DFT results

crystal & system & method & remark & result \\
\hline
fluorinated β-Ga$_{2}$O$_{3}$(010), θ(F) = 11.6 nm⁻² & ligand transfer F* + SiCl4 → Cl* + SiFCl3, which hands Cl to a top Ga atom (originally bonded to 3 F and 2 O), surface area of 1.37 nm² per cell & RPBE//r2SCAN+rVV10 & not checked against measurements; the ligand ends on another atom; the surface is metastable, as it has a lower form & ΔE (most strongly bound state found → separated products) -0.39 eV \\
ring opening of Si(OH)$_{2}$O(SiH$_{2}$O)$_{2}$, a cluster model of strained SiO$_{2}$, by H$_{2}$F$_{3}$⁻ in aqueous solution at the Si–O bond of Si(OH)$_{2}$-O & microsolvated by 3 extra waters, 1 mol/L etchant, associative route & ωB97M-V/SMD//B3LYP-D4 & this method missed its lab check & electronic energy of the reactant complex relative to the isolated reactants -56.3 kJ mol⁻¹; E$_{elec}$ rel. to isolated reactants (TS1, Si-F formation/H transfer) -16.1 kJ mol⁻¹; E$_{el}$(adduct intermediate) − E$_{el}$(separated reactants) -46.5 kJ mol⁻¹; ΔE(TS2, Si–O cleavage + H transfer) vs. separated reactants -31.5 kJ mol⁻¹; electronic energy of the product complex relative to the isolated reactants -69.1 kJ mol⁻¹ \\